DFT results

formula, case, functional, result
gaseous InMe(iPr)⁻, "singlet, anion of: isopropyl(methyl)indium", ωB97X-D3(BJ), Hirshfeld atomic charge of In -0.14 e; methyl ligand charge (Hirshfeld) -0.41 e; Hirshfeld (stockholder) charge of the propan-2-yl group -0.45 e
gaseous InCl2(OSiMe3)⁻, "doublet, anion of: dichloro(trimethylsiloxo)indium", ωB97X-D3(BJ), Hirshfeld atomic charge of In 0.33 e; Hirshfeld charge per Cl atom -0.39 e; Hirshfeld charge on the trimethylsiloxo ligand -0.54 e; Hirshfeld atomic spin population of indium 0.72; Hirshfeld spin population on each Cl atom 0.10; Hirshfeld spin population on the trimethylsiloxo ligand 0.07
gaseous In(CF3)2⁻, "singlet, anion of: bis(trifluoromethyl)indium", ωB97X-D3(BJ), Hirshfeld atomic charge of In 0.00 e; Hirshfeld charge on each trifluoromethyl ligand -0.50 e
gaseous InMe(OEt)⁻, "singlet, anion of: ethoxo(methyl)indium", ωB97X-D3(BJ), Hirshfeld atomic charge of In -0.06 e; methyl ligand charge (Hirshfeld) -0.41 e; ethoxide ligand charge (Hirshfeld) -0.54 e